Computed values

formula; space group; system; theory; remark; result
TiTa5C3; R3; -; r²SCAN+SOC; -; electronic density of states near the Fermi level (within about 0.4 eV) 0.429 states/eV per atom
MgTl2SnS4; I-42m; -; DFT-HSE06; -; "calculated maximum gap around the Fermi energy 1.471 eV; calculated energy of the lowest unoccupied state relative to the highest occupied state 1.471 eV"
orthorhombic Zr3GaN; Cmcm; -; DFT (LDA); -; electronic density of states near the Fermi level (within about 0.2 eV) 0.617 states/eV per atom
Ni3CuAl6; P3m1; Ga substituting for Al (site 1 of 6), 4.17% Ga; DFT-r2SCAN; -; "a-axis lattice constant 4.030 Å; unit cell dimension c 9.775 Å; ⟨d_NN⟩ (dopant site, 6-fold coordination) 2.443 Å; relative change in mean atomic volume 0.050 %"
Be2In4SiGeN8; Amm2; -; DD-RSH-CAM; -; calculated bandgap 2.4 eV
hexagonal SrPdTe(11-20) surface; P-6m2; 9.2 Å slab; sX-LDA; doubtful: this k-mesh is coarse for a metal; electron affinity 3.3 eV
NbSn3S8; C2/m; sheet, 2 layers; r²SCAN+D3(BJ); -; "mean NN distance 2.514 Å; vertical distance between the top and bottom atoms 9.082 Å; average layer spacing d_avg 5.897 Å"
tetragonal Ti5Rh4Pt(110) surface; P4/mmm; 8.2 Å slab; DFT-PBEsol; -; γ_surf 2.2 J/m^2
monoclinic YPt2In; P21/m; -; DFT-PBEsol; -; lowest zone-center optical phonon frequency (negative if imaginary) 54.43 1/cm
HfNb2AlC2; P63/mmc; neutral Hf vacancy, 48-atom cell, from the pure elements; DFT-HSE06; doubtful: it includes the strain energy of another functional's geometry; E_form 6.6 eV
trirutile Ta2VO6; -; point defect Sc_V, sublattice concentration 1/4; r²SCAN+D3(BJ)-ATM; "not the ground state; doubtful: the moment doesn't fit the electron count, so bands are partly filled on this k-mesh"; "cell spin magnetic moment 8.812 Bohr magnetons; maximum atom-resolved spin moment 2.226 Bohr magnetons"
rhombohedral BaCa2Mg9; R-3m; -; DFT-PBEsol; -; bulk modulus B_0 30 GPa
Sc2InAlN4; Cmmm; Zn substituting for Al, 1 in 6; MACE-MPA-0 (machine-learned potential); -; energy of substitution 2.7 eV
orthorhombic YAlO3(010) surface; Pmc21; 11.3 Å slab; N12; -; electron affinity 2.1 eV
orthorhombic LaPtGa2(100) surface; Cmcm; 8.7 Å slab; DFT-PBEsol; -; electronic density of states near the Fermi level (within about 0.2 eV) 0.687 states/eV per atom
trigonal NaMgCuF6; P312; -; SevenNet-l3i5 (machine-learned potential); -; volume per atom 13 Å3/atom
rhombohedral GaS; R-3m; point defect Te_Ga, sublattice concentration 1/14; PET-OMat-S+D3(BJ) (machine-learned potential); -; energy of substitution 3.2 eV
AlB2-type YB2; -; point defect Ca_Y, sublattice concentration 1/8; r²SCAN+rVV10; doubtful: it includes the strain energy of another functional's geometry; energy of substitution 1.6 eV
rock-salt SrPo(001) surface; -; 13.5 Å slab; DFT (LDA); -; VBM depth below vacuum 4.9 eV
MnFePt2Ni2; P1; -; HISS; -; "electronic density of states near the Fermi level (within about 0.4 eV) 0.282 states/eV per atom; spin polarization near E_F 6.65 %; maximum atom-resolved spin moment 4.213 Bohr magnetons"
monoclinic Ca3Au4Ge2; C2/m; -; DFT-HSE06; -; electronic density of states near the Fermi level (within about 0.2 eV) 0.362 states/eV per atom
tetragonal Y2Ni3InGe4; P-4m2; -; DFT-r2SCAN; -; "theoretical density 7.360 g cm⁻³; mean NN distance 2.534 Å; average distance d_avg from In to the 8 nearest atoms 2.756 Å"
orthorhombic W2MoCo3; Pmm2; -; PET-OMat-S (machine-learned potential); without LO-TO splitting; top zone-centre optical mode 234 1/cm
MgAu5Ag2; C2/m; Cd substituting for Mg, 1 in 4; OFR2; doubtful: it includes the strain energy of another functional's geometry; energy of substitution 1.0 eV
Rh3CuGa4; I4/mmm; (100) surface, 10.1 Å film; DFT-HSE06; -; calculated bandgap 0.0 eV
hexagonal SrAg3Al2; P6/mmm; point defect Mg_Ag, sublattice concentration 1/18; DFT-HSE06; -; energy of substitution 0.1 eV
cubic HfCrRuAl; F-43m; point defect Mo_Cr, sublattice concentration 1/8; GAM; doubtful: the moment doesn't fit the electron count, so bands are partly filled on this k-mesh; "cell spin magnetic moment 23.78 Bohr magnetons; maximum atom-resolved spin moment 3.071 Bohr magnetons"
tetragonal Al3P2As; P-4m2; point defect Al_As^{0}, 48 atoms per supercell; DFT-r2SCAN; -; "mean outward relaxation of the nearest neighbours around the defect 0.118 Å; largest displacement of a host atom 0.139 Å"
tetragonal Sc4CoNi3; P4/mmm; -; PET-OMat-S (machine-learned potential); -; lowest zone-center optical phonon frequency (negative if imaginary) 75.21 1/cm
monoclinic In2Ga2Te3S3; Cm; -; DFT (LDA); doubtful: it includes the strain energy of another functional's geometry; ΔH_mix relative to InGaS3 (Cmc21) and InGaTe3 (Cmc21) 56.72 meV/atom
triclinic Sc4Hf5ZrCo4; P1; -; PET-OMat-S (machine-learned potential); -; "isotropic aggregate V_S 1.974 km s⁻¹; Debye temperature Θ_D from the average sound velocity 245.8 K"
Pt2SeS; P4/mmm; -; SevenNet-l3i5 (machine-learned potential); -; Debye temperature Θ_D from the average sound velocity 208.3 K